Calculated properties

Task: estimate the DFT (r2SCAN) result for v_Ga× (site 2 of 3) in MgLa₂Au₃Ga₄ [P4̄m2] (30-atom cell).
Answer: electronic DOS in a window of about ±0.4 eV centered on the Fermi energy 0.511 states/eV per atom

Task: estimate the DFT (PBEsol) result for the (10-10) surface of Na2ThF6 [P321] (10.4 Å film).
Answer: IP 7.91 eV

Task: estimate the optB86b-vdW result for a (101̄1) slab of Ti₃In₂ (about 8 Å thick ({411} on the underlying cubic axes), with Tl for the outermost In).
Answer: magnetization M 0.25 Bohr magnetons per atom

Task: estimate the DFT (PBEsol) result for YSc2Hf3N6 [C2/m].
Answer: compression modulus 236 GPa

Task: estimate the RPA@r2SCAN result for NbC₂ [P6₃/mmc].
Answer: ΔH_f 0.76 eV/atom

Task: estimate the DFT (r2SCAN) result for Sn_Al (2-fold site) in BaNi₂Al₉ [P6/mmm] (1 in 18).
Answer: cell length a 7.973 angstrom, unit-cell parameter c 3.974 angstrom, mean dopant–neighbour distance over the 2 closest atoms 2.409 angstrom and atomic volume change ΔΩ/Ω_0 2.688 %

Task: estimate the DFT (PBEsol) result for a neutral Cu interstitial in Ga6AlPAs6 [R3m] (42-atom cell, from the pure elements).
Answer: E_form 1.75 eV

Q: What does BLYP give for Ti2Ru3RhAl2 [Pmm2]?
A: The electronic DOS in a window of about ±0.4 eV centered on the Fermi energy is 0.357 states/eV per atom.

Q: What does DFT (r2SCAN) give for v_Ge× (5-fold site) in Zr₃Ge₃N₈ [Imm2] (28-atom cell)?
A: The average outward breathing displacement of the defect's nearest neighbours is 0.577 angstrom and the maximum change in position of a host atom is 0.743 angstrom.

Q: What does GLLB-SC give for Sc₅Al₃N₈ [P4̄]?
A: The theoretical largest gap near E_F is 4.804 eV and the theoretical HOMO-LUMO gap is 4.804 eV.

Task: estimate the r2SCAN+SOC result for Hf_Ti in TiTa₄Mo₅ [P4/mmm] (1 in 4).
Answer: electronic DOS in a window of about ±0.4 eV centered on the Fermi energy 0.929 states/eV per atom

Task: estimate the DFT (PBEsol) result for v_Nb× in Nb₂Co₂GaBi [I4̄2d] (24-atom cell) (remark: doubtful: the moment doesn't fit the electron count, so bands are partly filled on this k-mesh).
Answer: theoretical largest gap near E_F 0.479 eV and theoretical HOMO-LUMO gap 0.000 eV

Q: What does hybrid DFT (HSE06) give for Fᵢ× in Ca₂CrPO₇ [Cm] (33-atom cell) (remark: doubtful)?
A: The theoretical largest gap near E_F is 1.214 eV.

Q: What does DFT (PBEsol) give for the Ag₃Cu₄ (112̄0) surface [R3̄m] (6.8 Å film) (remark: doubtful: the k-mesh, or the interpolation on it, may be too coarse)?
A: The electronic DOS in a window of about ±0.2 eV centered on the Fermi energy is 0.335 states/eV per atom.

Q: What does DFT (r2SCAN) give for Sc_In in In₂Ge₂O₇ [Fd3̄m] (1 in 8)?
A: The substitutional energy is -5.03 eV.

Q: What does optPBE-vdW give for the CdHfF₆ (001) surface [Fm3̄m] (8.4 Å film)?
A: The IP is 10.10 eV.